DFT results

Calculations on Pt6InBi (P4/mmm) with r2SCAN yield an unscreened Drude plasma frequency ħω_p of 2.22 eV, a minimum Drude plasma frequency over polarization directions of 2.12 eV, a lowest plasmon energy ħω_pl of 21.71 eV, a fraction of incident sunlight absorbed by an opaque specimen of 40 %, a daylight transmittance of a 10 nm film of 12 % and a spectral width of the indefinite-permittivity range of 0.00 eV.
Calculations on Sc$_6$RhCu$_5$ (Cmmm) with r2SCAN yield an unscreened Drude plasma frequency ħω_p of 4.55 eV, a minimum Drude plasma frequency over polarization directions of 4.25 eV, a lowest plasmon energy ħω_pl of 12.93 eV, a quasi-static Q$_{LSPR}$ (−ε$_1$/ε$_2$) at 633 nm of 0.50, a fraction of incident sunlight absorbed by an opaque specimen of 40 % and a daylight transmittance of a 10 nm film of 52 %.